Simulation summary

Pt (Fm-3m) by r²SCAN -> average DOS within approximately ±0.2 eV of the Fermi level 1.772 states/eV per atom, average Fermi velocity 4.277 10⁵ m/s
YNi2P2 (I4/mmm) by LDA -> average DOS within approximately ±0.2 eV of the Fermi level 0.291 states/eV per atom
bcc K, under biaxial strain of -2.4% in the (110) plane by r²SCAN -> average DOS within approximately ±0.2 eV of the Fermi level 0.699 states/eV per atom, average Fermi velocity 8.930 10⁵ m/s, directionally averaged bare plasma frequency 4.285 eV, directionally averaged resistivity–mean free path product 22.52 10⁻¹⁶ Ω m², E(ε) − E(0) 1.635 meV per atom, mean in-plane stress σ<sub>∥</sub> (positive = tensile) -0.157 GPa; vs expt.: unstrained K (bcc, Im-3m): plasma energy 3.72 eV (optical)
rock-salt ScS, P = 2 GPa by r²SCAN -> average DOS within approximately ±0.2 eV of the Fermi level 0.501 states/eV per atom, average Fermi velocity 7.661 10⁵ m/s, directionally averaged bare plasma frequency 6.786 eV, directionally averaged resistivity–mean free path product 8.613 10⁻¹⁶ Ω m²
D022 Pd<sub>3</sub>Nb (I4/mmm) by LDA -> average DOS within approximately ±0.2 eV of the Fermi level 0.460 states/eV per atom, average Fermi velocity 4.692 10⁵ m/s
hexagonal close-packed La, -2.25% biaxial (10-10) strain at constant perpendicular cell length by PBEsol -> average DOS within approximately ±0.2 eV of the Fermi level 1.710 states/eV per atom, directionally averaged bare plasma frequency 5.580 eV, directionally averaged resistivity–mean free path product 7.793 10⁻¹⁶ Ω m², E(ε) − E(0) 8.031 meV per atom, mean in-plane stress σ<sub>∥</sub> (positive = tensile) -1.643 GPa
Ti<sub>2</sub>CN (P-6m2) by optB88-vdW -> average DOS within approximately ±0.2 eV of the Fermi level 0.378 states/eV per atom, average Fermi velocity 4.275 10⁵ m/s
TiZrGe (R3m) by SCAN -> average DOS within approximately ±0.2 eV of the Fermi level 0.494 states/eV per atom, average Fermi velocity 2.346 10⁵ m/s
alpha-Zr (P6<sub>3</sub>/mmc) by PW91 -> average DOS within approximately ±0.2 eV of the Fermi level 1.013 states/eV per atom, average Fermi velocity 2.952 10⁵ m/s, directionally averaged bare plasma frequency 4.141 eV, bare in-plane plasma frequency ω<sub>p</sub>,ab 3.947 eV, free-carrier plasma energy in the c direction 4.502 eV, directionally averaged resistivity–mean free path product 12.52 10⁻¹⁶ Ω m²
Cu (Fm-3m), -1.5% biaxial strain in the (001) plane by r²SCAN -> average DOS within approximately ±0.2 eV of the Fermi level 0.283 states/eV per atom, average Fermi velocity 11.44 10⁵ m/s, directionally averaged bare plasma frequency 9.321 eV, bare in-plane plasma frequency ω<sub>p</sub>,ab 9.310 eV, free-carrier plasma energy in the c direction 9.343 eV, directionally averaged resistivity–mean free path product 6.504 10⁻¹⁶ Ω m²; vs expt.: unstrained Cu (Fm-3m): plasma energy 9.3 eV (bulk, Drude parameter), plasma energy 9.04 eV (unscreened Drude value), plasma energy 8.76 eV (Drude fit to optical data)
Ta<sub>2</sub>Si (I4/mcm), P = 4 GPa by PBEsol -> average DOS within approximately ±0.2 eV of the Fermi level 0.541 states/eV per atom, directionally averaged bare plasma frequency 3.396 eV, bare in-plane plasma frequency ω<sub>p</sub>,ab 3.102 eV, free-carrier plasma energy in the c direction 3.918 eV, directionally averaged resistivity–mean free path product 18.24 10⁻¹⁶ Ω m², (ρλ)_ab 19.86 10⁻¹⁶ Ω m²
CaC2-type LaC<sub>2</sub> by PBEsol+SOC -> average DOS within approximately ±0.2 eV of the Fermi level 0.323 states/eV per atom, average Fermi velocity 7.491 10⁵ m/s
WMoGe4 (P4/mmm) by WC -> average DOS within approximately ±0.2 eV of the Fermi level 0.269 states/eV per atom
TiZrHfN<sub>3</sub> (I4mm) by PBEsol+SOC -> average DOS within approximately ±0.2 eV of the Fermi level 0.340 states/eV per atom
NbAlC<sub>2</sub> (P3m1) by PBE -> average DOS within approximately ±0.2 eV of the Fermi level 0.160 states/eV per atom, average Fermi velocity 4.074 10⁵ m/s
TiAl3-type Pd<sub>3</sub>Tl (I4/mmm) by PBE -> average DOS within approximately ±0.2 eV of the Fermi level 0.415 states/eV per atom, average Fermi velocity 6.358 10⁵ m/s
Al<sub>2</sub>TaW (P4/mmm), in the unit cell of TiTaAl<sub>2</sub> by LDA -> average DOS within approximately ±0.2 eV of the Fermi level 0.630 states/eV per atom, average Fermi velocity 4.844 10⁵ m/s
alpha-Sn (Fd-3m), P = 4 GPa by AM05 -> average DOS within approximately ±0.2 eV of the Fermi level 0.034 states/eV per atom
NiAs-type ScTe, uniaxially strained by -1.2% along [0001] by r²SCAN -> average DOS within approximately ±0.2 eV of the Fermi level 0.695 states/eV per atom, average Fermi velocity 3.661 10⁵ m/s, directionally averaged bare plasma frequency 3.069 eV, bare in-plane plasma frequency ω<sub>p</sub>,ab 2.462 eV, free-carrier plasma energy in the c direction 4.017 eV, directionally averaged resistivity–mean free path product 20.70 10⁻¹⁶ Ω m²
Bi<sub>3</sub>Ba (Pm-3m) by r²SCAN (remark: doubtful) -> average DOS within approximately ±0.2 eV of the Fermi level 0.562 states/eV per atom, average Fermi velocity 8.363 10⁵ m/s
Ti<sub>2</sub>CSn (P6<sub>3</sub>/mmc), in the unit cell of Ti<sub>2</sub>CGe by PBEsol -> average DOS within approximately ±0.2 eV of the Fermi level 0.377 states/eV per atom
Be (P6<sub>3</sub>/mmc), P = 4.5 GPa by PBEsol -> average DOS within approximately ±0.2 eV of the Fermi level 0.058 states/eV per atom, polycrystalline shear modulus in the Voigt-Reuss-Hill approximation 168.5 GPa, VRH Young's modulus 360.0 GPa, single-crystal elastic constant C11 345.8 GPa, single-crystal elastic constant C12 41.20 GPa, single-crystal elastic constant C13 15.80 GPa; vs expt.: Be (P63/mmc) at ambient pressure: Young's modulus 289 GPa (293 K), C11 292.3 GPa (single crystal, 298 K, adiabatic); Be (hcp, P63/mmc) at ambient pressure: shear modulus 145 GPa (polycrystal, 298 K, hot extruded from powder, textured, torsion test), C12 26.7 GPa (single crystal, 298 K), C13 14 GPa (single crystal, 298 K)
InCu<sub>2</sub>Sc (Fm-3m), in the unit cell of TiCu<sub>2</sub>In by LDA -> average DOS within approximately ±0.2 eV of the Fermi level 0.332 states/eV per atom, average Fermi velocity 6.070 10⁵ m/s, polycrystalline shear modulus in the Voigt-Reuss-Hill approximation 69.34 GPa, VRH Young's modulus 182.9 GPa, single-crystal elastic constant C11 216.2 GPa, single-crystal elastic constant C12 144.7 GPa
TiTaC (R3m), in the unit cell of ZrTiC by PBE -> average DOS within approximately ±0.2 eV of the Fermi level 0.749 states/eV per atom, average Fermi velocity 3.399 10⁵ m/s